DFT results

Task: estimate the DFT (PBEsol) result for InAl5As6 (C222, no. 21).
Answer: heat of formation -0.39 eV/atom

Q: What does DFT (PBEsol) give for VCoSi (F-43m, no. 216)?
A: The heat of formation is -0.61 eV/atom.

Q: What does SevenNet-0 (machine-learned potential) give for Ag2GeSeTe (P21/m, no. 11)?
A: The heat of formation is -0.09 eV/atom.

Task: estimate the DFT-LDA result for BaSrSi (Pnma, no. 62).
Answer: heat of formation -0.40 eV/atom

Task: estimate the DFT (PBEsol) result for InGa3AsBi3 (Amm2, no. 38).
Answer: heat of formation 0.00 eV/atom

Task: estimate the r2SCAN+D3(BJ)-ATM result for BaBiSbO6 (P312, no. 149).
Answer: heat of formation -1.81 eV/atom

Task: estimate the DFT (PBEsol) result for BaPt2As (I-42d, no. 122).
Answer: heat of formation -0.71 eV/atom

Task: estimate the DFT (PBEsol) result for KBa2O6At (R-3, no. 148).
Answer: heat of formation -1.73 eV/atom

Task: estimate the LAK result for Zr2MoWGe4Si4 (C222) (remark: doubtful: it includes the strain energy of another functional's geometry).
Answer: heat of formation -0.15 eV/atom

Task: estimate the SevenNet-0 (machine-learned potential) result for ZnAlBS4 (I-4).
Answer: heat of formation -0.74 eV/atom

Task: estimate the HSE06 hybrid DFT result for MoPd2Ir (Cmcm, no. 63).
Answer: heat of formation -0.09 eV/atom

Task: estimate the RPA@r2SCAN result for ScAgSe2 (R3m, no. 160).
Answer: heat of formation -1.24 eV/atom